DFT results

| crystal | space group | system | method | remark | result | experiment |
|---|---|---|---|---|---|---|
| ScCu3 | I4/mmm | (112) surface | the study of adsorption in HSE06 (starting from r2SCAN's structures) | - | HSE06-calculated sulfur adsorption energy ΔE_S -2.812 eV | - |
| Sn2Rb2O3 | #166 | (0001) slab | band alignment in G0W0 (on r2SCAN's bands) | - | G₀W₀ ionization energy (IE) of the lowest-energy facet 3.47 eV; G0W0 electron affinity 0.95 eV | - |
| AlKSb4 | #62 | - | DFT-r2SCAN | - | calculated density 4.53 g cm⁻³; formation energy ΔEcp relative to the most competing phases -32 meV/atom; crystal binding energy relative to isolated atoms 2.76 eV per atom | - |
| Sc2Se3 | #70 | Sn atom occupying a Se lattice site (SnSe) | the study of a defect (r2SCAN, against HSE06's band edges) | - | energy of formation of the defect with the Fermi energy at the gap centre, in the growth limit that favours it 1.82 eV; defect formation energy at mid-gap on the lowest-energy site under the most favorable growth conditions 1.71 eV | - |
| ZrTl2Te3 | #11 | (100) slab | r2SCAN+rVV10 | - | E_surf 0.28 J/m^2 | - |
| SiTe | #62 | (110) slab | r2SCAN+D4 | - | E_surf 0.20 J/m^2 | - |
| Zr3Y5N8 | #166 | interstitial Be (Be_i) | DFT-r2SCAN | - | interstitial beryllium binding energy -3.27 eV; excess volume of the cell with one added Be atom over the pristine cell 8.8 Å^3; Δμ_tot of the cell upon incorporation of a single Be atom 0.00 μB | - |
| CuSr2O3 | #71 | - | r2SCAN+U+rVV10 | - | site magnetic moment (max.) 0.53 μB; saturation magnetisation μ_0M_s 0.00 T; energy gain of the FM state over the most stable alternative spin configuration -171 meV per magnetic atom | ordered moment 0.06 μB (for Cu) |
| Cr3Si-type SnMo3 | - | - | DFT-r2SCAN | - | elongation of the Wulff shape 1; degree of flatness of the equilibrium particle shape 1; percentage area of the main crystallographic form in the equilibrium habit 42.6 %; Wulff-averaged surface energy 2.25 J/m^2; formation energy E_f of 5 nm NPs 0.342 eV per atom; equilibrium crystal shape (ECS) sphericity Ψ 0.97 | - |
| YPt2Sn | P63/mmc | (10-13) surface | DFT-r2SCAN | - | E_vac − EF 3.86 eV | - |
| Y3NTe3 | #14 | - | r2SCANh | - | magnetization M 0.00 μB per atom | - |
| CoNd2BaO5 | #71 | - | r2SCAN, with HSE06's ε∞ | - | highest zone-centre phonon wavenumber with the longitudinal-optical (LO) correction 747 1/cm | - |
| Tl2HgSiSe4 | I-42m | - | DFT-r2SCAN | - | magnetization M 0.00 μB per atom | - |
| CaAc3 | P63/mmc | - | DFT-PBEsol | - | bulk modulus K 25 GPa | - |
| AlGaAg2O4 | #13 | - | DFT-r2SCAN | - | average volume per atom 11.5 Å³/atom | - |
| Mg2GeSiN4 | Pmn21 | (120) surface | DFT-r2SCAN | - | E_surf 1.74 J/m^2 | - |
| NbCuSi2 | P4/nmm | (112) surface, sites: 1 | RPA, on RPBE's structures | - | adsorption energy of CO in the random phase approximation -1.17 eV | - |
| Bi2TbO4Br | #123 | - | DFT-HSE06 | 4f levels left out | calculated band gap 2.27 eV | - |
| orthorhombic GeS2 | Fdd2 | - | HSE06+D3 | - | magnetization M 0.00 μB per atom | - |
| Co15Mn2Y2 | #166 | - | DFT-r2SCAN | - | site magnetic moment (max.) 3.48 μB; saturation magnetisation μ_0M_s 1.50 T; abs((N_↑ − N_↓)/(N_↑ + N_↓)) at EF 46 %; energy gain of the FM state over the most stable alternative spin configuration 113 meV per magnetic atom | - |
| YMgNi4 | F-43m | - | DFT-r2SCAN | - | formation energy from the elements -0.34 eV per atom | - |
| Hf2NbC2 | C2/c | interstitial Cu | DFT-r2SCAN | - | interstitial copper binding energy -1.80 eV; excess volume of the cell with one added Cu atom over the pristine cell 11.4 Å^3; Δμ_tot of the cell upon incorporation of a single Cu atom 0.00 μB | - |
| Hf2BN | #63 | - | r2SCAN+rVV10 | - | bulk modulus K 236 GPa | - |
| CdCaO2 | #166 | (10-14) slab | the study of adsorption in HSE06 (starting from r2SCAN's structures) | at this coverage | HSE06-calculated hydrogen adsorption energy ΔE_H 0.47 eV | - |